Calculated properties

Ba<sub>2</sub>CdZrO<sub>5</sub> (Ima2) by r2SCAN -> modulus of elasticity in shear 48 GPa, E 126 GPa
Ca<sub>3</sub>Sn<sub>2</sub>As<sub>2</sub>Se<sub>2</sub> (R-3m) by r²SCAN+rVV10 -> modulus of elasticity in shear 29 GPa, E 71 GPa